compound & symmetry & functional & reflectance at 450 nm [%] & reflectance at 550 nm [%] & reflectance at 633 nm [%] & reflectance at 650 nm [%] \\
\hline
tetragonal CaIrPtGe$_2$ & I-4m2, no. 119 & r²SCAN & 44 & 48 & 54 & 55 \\
FeCuAl2 & P4/mmm & r²SCAN & 48 & 47 & 58 & 59 \\
rhombohedral Y$_8$Si$_3$PTe$_3$ & R-3m, no. 166 & r2SCAN+rVV10 & 35 & 33 & 41 & 41 \\
tetragonal Hf$_3$Ir$_2$Zn & P4/mmm, no. 123 & r²SCAN & 43 & 53 & 57 & 59 \\
cubic V$_6$AlP & Pm-3, no. 200 & r²SCAN & 58 & 58 & 60 & 60 \\
tetragonal La$_2$Pd$_4$GeP$_3$ & P4mm, no. 99 & r²SCAN & 44 & 46 & 43 & 43 \\
tetragonal La$_2$Ni$_4$SnSb$_3$ & P-4m2, no. 115 & r²SCAN & 39 & 46 & 48 & 49 \\
monoclinic ScAg$_2$Au$_8$ & C2/m, no. 12 & r²SCAN & 53 & 62 & 70 & 71 \\
tetragonal SrIr$_2$Al$_2$ & P4/nmm, no. 129 & r²SCAN & 55 & 56 & 56 & 55 \\
monoclinic Ca$_2$AgSb$_2$ & C2/m, no. 12 & r2SCAN+rVV10 & 42 & 44 & 46 & 46 \\
cubic EuSn$_3$ & Pm-3m, no. 221 & r²SCAN & 75 & 79 & 77 & 77 \\
monoclinic MgZr$_2$Pd$_2$Zn$_2$ & C2/m, no. 12 & r²SCAN & 49 & 55 & 58 & 58 \\
SrLa2Ag2 & P4/mbm & r²SCAN & 47 & 59 & 62 & 62 \\
orthorhombic BaPdAg$_2$In & Imm2, no. 44 & r²SCAN & 53 & 60 & 65 & 66 \\
tetragonal MgAg$_5$Ga$_2$ & I4/mmm, no. 139 & r²SCAN & 58 & 80 & 87 & 88 \\
tetragonal MgCo$_4$Si$_6$ & I-42m, no. 121 & r²SCAN & 44 & 42 & 42 & 42 \\